We ran PET-OMAD-S (machine-learned potential) on TiTaSiGe [Pmm2] and found that its bulk modulus is 157 GPa. When BaSr [Pm-3m, #221] is calculated with PBEsol, the bulk modulus is 11 GPa. When Ge3Sn2SiN8 [Pm, #6] is calculated with MACE-MPA-0 (machine-learned potential), the bulk modulus is 160 GPa. When Au2In2SnSb [Amm2] is calculated with MACE-MPA-0 (machine-learned potential), the bulk modulus is 60 GPa. When Y3C2Br [P-3m1, #164] is calculated with PET-OMat-S (machine-learned potential), the bulk modulus is 76 GPa. When SnPb3Te4 [Pm-3m, #221] is calculated with r2SCAN+rVV10, the bulk modulus is 45 GPa. We ran PET-MAD-S 1.6 (machine-learned potential) on MoGeSi [Fdd2, #43] and found that its bulk modulus is 171 GPa. We ran SevenNet-0 (machine-learned potential) on BaCoMnGe2 [Fdd2, #43] and found that its bulk modulus is 55 GPa. We ran PBE on K4AgAuSb2 [C2/m, #12] and found that its bulk modulus is 17 GPa. When plumbous fluoride (PbF2) [Fm-3m, #225] is calculated with PBEsol, the bulk modulus is 77 GPa. Measurements on it find a bulk modulus of 61.07 GPa (fluorite, single crystal, 300 K, adiabatic, ultrasonic pulse). When NbMnN [I41md] is calculated with PET-OMat-S (machine-learned potential) (remark: doubtful: it relaxed to a cell whose proportions differ from the given one's by over 8%), the bulk modulus is 121 GPa. When CsTlClI [P4mm] is calculated with PET-OMat-S (machine-learned potential), the bulk modulus is 10 GPa. When Zr3CN2 [Immm] is calculated with PET-OMAD-S (machine-learned potential), the bulk modulus is 232 GPa. We ran PET-OMat-S (machine-learned potential) on CdTiPAs [R3m] and found that its bulk modulus is 53 GPa. When HfZrTiSiO8 [P2, #3] is calculated with SevenNet-0 (machine-learned potential), the bulk modulus is 182 GPa. We ran PBEsol on Si3GeN4O2 [P1, #1] and found that its bulk modulus is 112 GPa. When MgAl7 [R-3m, #166] is calculated with MEAM (force field), the bulk modulus is 71 GPa. When Al4P2S3 [P-6m2] is calculated with PBE, the bulk modulus is 80 GPa. We ran PBEsol on CsSrBr2Cl [Pm] and found that its bulk modulus is 17 GPa. When Zn4SnGeSi2N8 [P1] is calculated with PET-OMAD-S (machine-learned potential), the bulk modulus is 177 GPa. We ran PBE on Ta2WCN2 [Amm2] and found that its bulk modulus is 313 GPa. When PbCdTe2 [R-3m] is calculated with PBEsol, the bulk modulus is 49 GPa. When W2MoSi6 [Fmmm, #69] is calculated with MACE-MPA-0 (machine-learned potential), the bulk modulus is 288 GPa. We ran r²SCAN on ZnCd3O4 [P-43m] and found that its bulk modulus is 117 GPa.